DFT (PBEsol) gives Ga3P2Sb (space group I-4m2) a bulk modulus of 71 GPa.
PET-OMAD-S (machine-learned potential) predicts that ordered Si0.5Ge0.5 (space group Imm2) has a bulk modulus of 71 GPa.
DFT (PBE) gives ordered Cs0.5Rb0.5Cl (space group P-3m1) a bulk modulus of 13 GPa.
PET-OMat-S (machine-learned potential) gives bct Sn (space group I4/mmm) (remark: doubtful: it relaxed to a cell whose proportions differ from the given one's by over 8%) a bulk modulus of 49 GPa. Experimentally, it has a bulk modulus of 56.65 GPa (body-centered tetragonal, high-pressure phase, extrapolated to zero pressure, diamond anvil XRD).